Computed values

Crystal & Space group & Case & Functional & Remark & Result & experimental value \\
\hline
Fe & I4/mmm & neutral $\mathrm{V_{Fe}}$, 32-atom simulation cell, with respect to the elemental phases & PBE & - & E$_{form}$ 2.06 eV & Fe (α, Im-3m): vacancy formation energy 1.6 eV (paramagnetic) \\
Li$_3$AgC$_2$O$_6$ & P1 & - & SevenNet-0 (machine-learned potential) & - & mean atomic volume 11.5 Å^3/atom & - \\
Y2Ti2GeSi & P4mm & Al substituting for Ge, 1 in 4 & LDA & - & substitution energy E$_{sub}$ 1.79 eV & - \\
TiCoNiSi$_6$ & I4mm & - & SevenNet-0 (machine-learned potential) & without LO-TO splitting & top zone-centre optical mode 371 cm⁻¹ & - \\
PbHCl & P6$_3$/mmc & - & r2SCAN & doubtful & D(E) averaged from about 0.2 eV below to about 0.2 eV above E$_F$ 0.074 states/eV per atom & - \\
Sb2SSeTe & R3m, no. 160 & two-dimensional crystal, 3 monolayers & r²SCAN+rVV10 & doubtful & EA 4.52 eV & - \\
Pb4C3Ge & P-4m2 & neutral C vacancy (site 1 of 2), 32-atom cell, from the pure elements & PBE & doubtful: it includes the strain energy of another functional's geometry & E$_{form}$ -3.30 eV & - \\
MoPt2-type VNi$_2$ & - & neutral $\mathrm{v_{Ni}}$, cell size N$_{atoms}$ = 27 & r2SCAN & - & mean outward NN displacement Δr around the defect -0.022 Å; largest displacement of a host atom 0.059 Å & - \\
TiHfCN & P4/mmm & - & PBE & - & bulk modulus B$_0$ 258 GPa & - \\
WIr & - & film with its surfaces parallel to the (100) planes, approximately 11 Å thick & PBEsol & - & vacuum work function 5.12 eV & - \\
HfVO$_4$ & Cmmm & - & revPBE & - & total magnetic moment per atom 0.17 μ_B/atom & - \\
YInGa$_4$Al$_2$N$_8$ & Cm & - & PBEsol & - & electron effective mass m* 0.18 m_0 & - \\